Computed values

Hf2NiAl3 (space group #194)
functional: r2SCAN
modulus of rigidity: 98 GPa
Young modulus: 236 GPa

CdInSbTe (space group Pmm2)
functional: r²SCAN+rVV10
modulus of rigidity: 17 GPa
Young modulus: 45 GPa

NbNiOs (space group P63/mmc)
functional: r2SCAN
modulus of rigidity: 126 GPa
Young modulus: 329 GPa

ordered W0.875Mo0.125 (space group #229)
functional: r2SCAN
modulus of rigidity: 156 GPa
Young modulus: 401 GPa

Hg2SiO4 (space group #70)
functional: r²SCAN+D4
modulus of rigidity: 24 GPa
Young modulus: 65 GPa

PuInBi2 (space group #123)
functional: r2SCAN
modulus of rigidity: 15 GPa
Young modulus: 42 GPa

SrAlSiN3 (space group #9)
functional: r2SCAN
modulus of rigidity: 102 GPa
Young modulus: 255 GPa

HoNiHg (space group #189)
functional: r2SCAN
modulus of rigidity: 33 GPa
Young modulus: 89 GPa

ZrSe3 (space group #11)
functional: r²SCAN+rVV10
modulus of rigidity: 23 GPa
Young modulus: 56 GPa

ordered Ba0.875Ca0.125O2 (space group #8)
functional: PBEsol
modulus of rigidity: 35 GPa
Young modulus: 90 GPa

CaNi2F6 (space group #162)
functional: r2SCAN
modulus of rigidity: 34 GPa
Young modulus: 90 GPa

V25O32 (space group P1)
functional: r²SCAN+U
modulus of rigidity: 88 GPa
Young modulus: 227 GPa

SrCaZn2As3 (space group #12)
functional: r2SCAN
modulus of rigidity: 39 GPa
Young modulus: 95 GPa

Ti8C5 (space group #166)
functional: PBEsol
modulus of rigidity: 123 GPa
Young modulus: 301 GPa

W15NiRu48 (space group Fmm2)
functional: r2SCAN
modulus of rigidity: 171 GPa
Young modulus: 438 GPa

Ni15Zn4Al (space group P4/mmm)
functional: r2SCAN
modulus of rigidity: 82 GPa
Young modulus: 216 GPa

MnAsO4 (space group #14)
functional: r²SCAN+U
modulus of rigidity: 46 GPa
Young modulus: 114 GPa

CeCo2GeC (space group #63)
functional: r2SCAN
modulus of rigidity: 82 GPa
Young modulus: 208 GPa

ZnIn2SnP4 (space group I-4)
functional: r²SCAN+rVV10
modulus of rigidity: 38 GPa
Young modulus: 98 GPa

K2Sn2S3 (space group #14)
functional: r²SCAN+rVV10
modulus of rigidity: 10 GPa
Young modulus: 26 GPa

Y3GaTe2 (space group #139)
functional: r2SCAN
modulus of rigidity: 32 GPa
Young modulus: 81 GPa

ordered Cd0.75Zn0.25Se0.9375S0.0625 (space group #160)
functional: r²SCAN+rVV10
modulus of rigidity: 17 GPa
Young modulus: 47 GPa

Ba2InO3F (space group #129)
functional: r²SCAN+rVV10
modulus of rigidity: 39 GPa
Young modulus: 102 GPa

PdAg (space group #129)
functional: r2SCAN
modulus of rigidity: 45 GPa
Young modulus: 122 GPa